beta-Ga2O3 [C2/m], complex formed by nitrogen replacing oxygen and the gallium self-interstitial, charge +2, Ga position with CN 4 and d(Ga–O) = 1.84–1.87 Å, plus O position with CN 3 and d(O–Ga) = 1.84–1.94 Å by r²SCAN -> QTAIM charge of a single Ga atom 1.3 Å away from the defect centre 1.81 e, QTAIM charge of a single Ga atom 1.4 Å away from the defect centre 1.74 e, q_Bader(O) averaged over 2 atoms 2.3 Å from the defect center -1.29 e, QTAIM charge of a single O atom 2.4 Å away from the defect centre -1.29 e, QTAIM charge of a single Ga atom 2.7 Å away from the defect centre 1.96 e, QTAIM charge of a single Ga atom 2.8 Å away from the defect centre 1.96 e
initially bare Rh(100), after adsorbing 3.5 O per nm², reaction H2O(g) → O(surface) + H2(g), 1.15 nm² cell by rev-vdW-DF2//r2SCAN+rVV10 (remark: r2SCAN+rVV10 missed its lab check) -> integral reaction energy at this coverage, averaged from zero coverage 0.22 eV
substitutional N at the O site in low-density amorphous InGaZnO4 (ρ = 5.24 g/cm³), where the host O had one 1.82 Å bond to Ga and two bonds to In of 2.15 and 2.19 Å by HISS (remark: a learned potential made the glass; not checked against measurements, and a related check on crystals missed; a single hole may be bound too weakly; one site in one model) -> (0/1+) thermodynamic transition level below the conduction band edge 2.03 eV, (1-/0) thermodynamic transition level below the conduction band edge 0.57 eV, (0/1+) thermodynamic transition level above the valence band edge 1.41 eV, (1-/0) thermodynamic transition level above the valence band edge 2.87 eV
gaseous SnH3(OMe) by PBE0-D3(BJ) -> shortest Sn-H bond in the coordination sphere of the central atom 1.700 Å, longest Sn-H bond length, centre to ligand 1.711 Å, R(Sn-O), central atom-ligand 1.970 Å, IAO partial charge of the central Sn atom 0.95 e, net Bader charge on the Sn center 1.67 e
AlN [P63mc], wurtzite, (0001)[1-100] shear, all other stress components relaxed by r²SCAN -> lowest phonon frequency on a small supercell's q-grid at shear strain γ = 24.5% (zone-center acoustic modes omitted, negative for an unstable mode) 3.25 THz
gas-phase reaction Y(NEt2)3 + NH3 → Y(NH2)(NEt2)2 + HNEt2 by r2SCAN-D4//PBE0-D3(BJ) (remark: not checked against measurements) -> ΔH_298K for the reaction 11.8 kJ/mol
otherwise H-covered Ge(110), reaction SiH2Cl* + H* → SiH2* + HCl(g) (elimination from an adsorbed fragment; the group's Cl leaves with the other site's H) at two bonded surface atoms (Ge-SiH2Cl and Ge-H), 1.36 nm² cell by r2SCAN+rVV10 (remark: not checked against measurements; other bonds change too) -> barrier for the back reaction of the adsorbed products 0.07 eV, overall kinetic barrier for reaction and desorption (largest cumulative climb between any state and a later one) 2.50 eV
amorphous In-Ga mixed oxide with a molar In-to-Ga ratio of 3:1, O atom (neighbours Ga at 1.87 Å (which has 5 O), Ga at 1.88 Å (5 O), In at 2.35 Å (6 O)), defect-free quenched configuration #1, spectral broadening 1 eV, measured ZnO peak used as the energy calibration standard by r2SCAN with half a core hole (remark: not checked against measurements; a learned potential made the glass) -> O K-edge absorption intensity at the top of peak 1 of 4 (as a cross section) 1.06 Mb, maximum cross-section σ_max of O K-edge absorption peak 2 of 4 0.88 Mb, O K-edge NEXAFS cross section at the 3rd of 4 maxima 0.80 Mb, cross section at the 4th of 4 maxima in the O K-edge XANES 0.64 Mb
MoSi2 [I4/mmm], Sn impurity, element-rich limits at μ_i = μ_i(pure element) or where a vacancy formation energy reaches zero, other compounds neglected by RPBE on r2SCAN geometries (remark: the same calculation in r2SCAN missed its lab check; may not be converged with the cell's size; this route is in doubt) -> equilibrium E_a for Si-vacancy-assisted diffusion from the ground-state site, Mo-rich 1.74 eV, equilibrium activation energy for diffusion by the Si vacancy mechanism, relative to its most stable site (Si-rich limit) 2.43 eV
hydroxylated α-Al2O3(0001), with 15.3 bridging OH per nm², band of the O-H stretch of OH bonded to two Al (the lower in wavenumber of 2 such; 4 modes per cell) at the reacting site before the step O-H* + HfI4 → O-HfI3* + HI, 1.4 nm² cell by r2SCAN+rVV10 -> ⟨d⟩ of the stretching bonds 0.961 Å, Cartesian interatomic force constant along the bond 49.2 eV/Å²
amorphous TiO2 with 4.1 OH per nm², inhibitor layer of butanethiol (bound by BuSH + OH* → C4H9S* + H2O), 1.46 nm² cell by HSE06-D3(BJ)//r2SCAN+rVV10 (remark: r2SCAN+rVV10 missed its lab check on layers' densities and losses; one patch of a glass that a learned potential made; the full layer is unfavourable at 200 °C and 100 Pa) -> reaction energy per additional molecule on increasing the coverage from 2 to 2.7 nm⁻² -0.04 eV, reaction energy per additional molecule on increasing the coverage from 2.7 to 3.4 nm⁻² 0.36 eV
gas-phase reaction Al(CH3CH(CH3)O)(CH3)2 + SiF(OH)(OSiH3)2 → Al(OSiF(OSiH3)2)(CH3)2 + CH3CH(CH3)OH, second reactant: a molecular model of a silanol beside a fluoride; surface modeled: silica by ωB97M-V//ωB97X-D3(BJ) (remark: not checked against measurements; no saddle was found, and the real rate may be far lower; the pair has a much lower bound form, so the molecule may stay on the site instead; one step's saddle wasn't found in DFT) -> upper limit to log10 of the reaction efficiency k/k_coll at 400 °C (high-pressure limit) -0.1
clean (110) surface of molybdenum, reaction [C4H9S]* + TaCl5 → Cl* + [C4H9S]TaCl4 at a full inhibitor layer of butanethiol (bound by BuSH → C4H9S* + ½ H2; 5.9 per nm²), slab cell with a surface area of 1.54 nm² by optB88-vdW//r2SCAN+rVV10 (remark: not checked against measurements; an inhibitor lifts off the surface, over an unknown barrier; includes a rearrangement of the surface; the top may be a constrained point on the way into the layer) -> transition-state energy relative to the separated reactants 1.23 eV
dried amorphous SiO2 surface exposing strained Si sites (free OH density 1.4 nm⁻²), methylsilane adsorbed, slab cell with a surface area of 1.45 nm² by transition-state theory on optB88-vdW//r2SCAN+rVV10 (remark: not checked against measurements; one patch of a glass that a learned potential made; the slab has a lower form) -> k_B T² d ln k_des/dT for molecular desorption at 250 °C 0.44 eV, log10 of the molecular desorption rate constant in s⁻¹ at 150 °C 9.9, log10 of the molecular desorption rate constant in s⁻¹ at 250 °C 10.9, log10 of the molecular desorption rate constant in s⁻¹ at 350 °C 11.6, log10 of the molecular desorption rate constant in s⁻¹ at 450 °C 12.0
perovskite (SrTiO3)_8 containing 6 substitutional Sn at Ti positions, one SQS supercell relaxed to zero stress, P21 symmetry, a_pc ≤ b_pc ≤ c_pc, monodomain, fixed-strain response at T = 0 K by r2SCAN+rVV10 with PBEsol's Born charges and ε∞ (remark: this method missed its lab check; omits the quantum motion that keeps real SrTiO3 non-polar) -> minimum principal static relative permittivity 20.4, middle eigenvalue of the static dielectric tensor 23.0, maximum principal static relative permittivity 25.7
OZn [P63mc], wurtzite, (0001)[1-100] shear, all other stress components relaxed by GGA-PBEsol -> τ_true at shear strain γ = 21% 6.50 GPa, τ_true at shear strain γ = 24.5% 7.16 GPa, τ_true at shear strain γ = 28% 7.65 GPa, τ_true at shear strain γ = 31.5% 7.96 GPa, τ_true at shear strain γ = 33.3% 7.98 GPa, τ_true at shear strain γ = 35% 7.97 GPa
reaction [MoOCl2(H2O)3] (distorted octahedral, S = 0) → [MoOCl2(H2O)2] (trigonal bipyramidal, S = 0) in water, reaction balanced with liquid water by r2SCAN-D4/SMD//B3LYP-D4 with no outer waters (remark: not checked against measurements) -> standard Gibbs energy difference (products − reactants) at 25 °C 3.9 kJ/mol
gas-phase dissociation AsCl2(OtBu)⁺ → AsCl2 + OtBu⁺ (rearranged) by ωB97M-V//ωB97X-D3(BJ) (remark: not checked against measurements; the ion is at best metastable) -> E_diss at 0 K -0.60 eV
AlPd (210) surface [P213], outer planes as cut: AlPd/AlPd/Pd/Al at depths of 0.0/1.5/1.7/1.8 Å by r2SCAN+rVV10//rev-vdW-DF2 (remark: not checked against measurements) -> E_vac − E_F 4.28 eV
LiF [Fm-3m], cleavage on the (110) plane, with a stepped cut in a cell of 3.99 × 5.64 Å by r²SCAN (remark: not checked against measurements) -> relaxed cleavage energy (sum over both faces, most stable structure found in r2SCAN) 1.437 J/m²
clean (111) surface of copper, reaction Hf(NMe2)4 → C8H23HfN4* + H* (by C-H scission; Hf(NMe2)4 = tetrakis(dimethylamido)hafnium) at a full inhibitor layer of 2,2,6,6-tetramethyl-3,5-heptanedione (enol) (bound by Hthd → C11H19O2* + ½ H2; 1.3 per nm²), less one molecule per cell,, slab cell with a surface area of 1.48 nm² by rev-vdW-DF2//r2SCAN+rVV10 (remark: not checked against measurements) -> transition-state energy relative to the separated reactants -0.53 eV, activation barrier from the adsorbed state 0.92 eV, final-state energy with products adsorbed, relative to reactants at infinite separation -0.97 eV
AlN:Er (50 cat%), layered hexagonal structure with the layers fixed flat, fully relaxed Al24Er24N48 supercell, one special quasi-random structure by DFT-LDA (remark: not checked against measurements) -> energy relative to the wurtzite phase 106.9 meV per formula unit
c(4×4)β reconstruction of clean In0.5Ga0.5As(001), reaction 2 As (top layer) → As2(g) + a dimer vacancy (desorption of a group V dimer) at the two atoms of one dimer (bare As and bare As), dimer in the middle position of its block, in-plane cell area 1.38 nm² by RPBE//r2SCAN+rVV10 (remark: not checked against measurements; for the first to leave a perfect terrace; one random arrangement of the alloy) -> ΔE to the non-interacting products (reaction energy) 2.88 eV
gaseous RuH(CO), name: carbonylhydridoruthenium by ωB97X-D3(BJ) -> Hirshfeld charge on Ru 0.28 e, Hirshfeld charge on H -0.11 e, Hirshfeld partial charge on the carbonyl (CO) ligand -0.17 e, Hirshfeld atomic spin population of ruthenium 1.01, Hirshfeld atomic spin population of hydrogen -0.01, unpaired spin population on the carbon monoxide ligand from Hirshfeld analysis 0.00
the gas-phase silylation SiCl4 + Si2H6 → SiH3SiCl3 + SiH3Cl by transition-state theory with Eckart tunneling on PBE0-D3(BJ)//ωB97X-D3(BJ) (remark: not checked against measurements) -> decadic logarithm of the reaction rate constant in cm³ per molecule per second at 100 °C in the high-pressure limit -48.2, decadic logarithm of the reaction rate constant in cm³ per molecule per second at 200 °C in the high-pressure limit -40.9, decadic logarithm of the reaction rate constant in cm³ per molecule per second at 300 °C in the high-pressure limit -36.2, decadic logarithm of the reaction rate constant in cm³ per molecule per second at 400 °C in the high-pressure limit -32.9
isolated As⁰–Xe⁰ atom pair, lowest electronic state found, relative to the separated-atom limit by scalar-relativistic Hartree-Fock (remark: not checked against measurements) -> pair potential V(r) at r = 2.2 Å 4.496 eV, pair potential V(r) at r = 2.4 Å 3.215 eV, pair potential V(r) at r = 2.6 Å 2.285 eV, pair potential V(r) at r = 2.8 Å 1.398 eV, pair potential V(r) at r = 3 Å 0.848 eV, pair potential V(r) at r = 3.25 Å 0.449 eV
amorphous In-Ga-Zn oxide (In:Ga:Zn = 2:2:1), Ga atom (bonded to 4 O at 1.81 to 1.88 Å) (the higher in coupling of 2 such), defect-free, quenched sample 6 by LAK on r2SCAN geometries (remark: such values missed their lab check; a learned potential made the glass; the sign means little, as η is near 1) -> ⁷¹Ga quadrupolar coupling constant C_Q 14.3 MHz
AsGa, antimony replacing arsenic, neutral, defect concentration 1 × 10²⁰ cm⁻³ by r2SCAN + T-matrix and Boltzmann transport (remark: this method missed its lab check) -> average defect scattering rate of 0.5 THz phonons from the force-constant difference alone 0.0012 ns⁻¹, average defect scattering rate of 1 THz phonons from the force-constant difference alone 0.026 ns⁻¹, average defect scattering rate of 1.5 THz phonons from the force-constant difference alone 0.29 ns⁻¹, average defect scattering rate of 2 THz phonons from the force-constant difference alone 4.1 ns⁻¹, average defect scattering rate of 3 THz phonons from the force-constant difference alone 6.6 ns⁻¹, average defect scattering rate of 4 THz phonons from the force-constant difference alone 0.38 ns⁻¹
the aqueous cleavage of the Al-O bond of AlF2(H2O)-OAl(OH)2(H2O) (a cluster model of Al2O3) by HF, 3 further explicit waters, etchant at 1 mol/L, a path on which the metal first binds the new group by ωB97M-V/SMD//B3LYP-D4 (remark: this method missed its lab check; the metal has fewer neighbors than in many solids, so may react far more easily than its film; the metal may hold too few waters; ωB97M-V's barriers on metals are below measured ones; forms with a further bridge, which can be much lower, were left out) -> free energy of activation ΔG_act (25 °C, max. rise from reactants or any prior minimum) 26.6 kJ/mol, lg(k/s⁻¹) per bond from Eyring theory at 25 °C and c(etchant) = 1 mol/L 8.1
a-InGaZnO (In:Ga:Zn = 2:1:1), O atom (bonded to 3 In; 2.71 Å from the defect) at an O vacancy holding one H (charge -1; as H on metal; the missing O was bonded to 2 In and 2 Zn; nearest metals Zn at 1.5 Å, Zn at 2.1 Å, In at 2.5 Å, In at 2.5 Å and In at 2.9 Å) by r²SCAN (remark: not checked against measurements; a learned potential made the glass; it may ionize in a larger cell; metals trap two of the electrons, and in HSE06 such forms are almost never as stable as charge +1; includes a lasting rearrangement of the glass; without the cell's charged background, about 0.2 eV higher per unit of positive charge; with the core hole its sign may differ) -> initial-state ΔBE(O 1s) vs. the O mean in the defect-free film -0.12 eV, initial-state O 1s core-level binding energy shift relative to the same atom in the defect-free structure 0.04 eV
the aqueous cleavage of the Si-C bond of Si(OSiH3)3-CH3 (a cluster model of a low-k organosilicate) by water (helped by NH3), 3 further explicit waters, etchant at 1 mol/L, associative path by ωB97M-V/SMD//B3LYP-D4 (remark: this method missed its lab check; the change with temperature is unreliable) -> free energy of activation ΔG_act (80 °C, max. rise from reactants or any prior minimum) 181.7 kJ/mol, lg(k/s⁻¹) per bond from Eyring theory at 80 °C and c(etchant) = 1 mol/L -14.0
hexagonal GeO2, titanium in an interstitial position, optimal growth conditions for doping, Ti at -4.72 eV on a chemical-potential scale where the pure element is 0 by r2SCAN with HSE06 band edges (remark: a lower state may be missing; not checked against measurements) -> formation energy at the VBM for charge state +2 -4.44 eV, formation energy at the VBM for charge state +1 -0.63 eV, formation energy at the VBM for charge state 0 3.18 eV, defect formation energy E^f for a mid-gap Fermi level 1.05 eV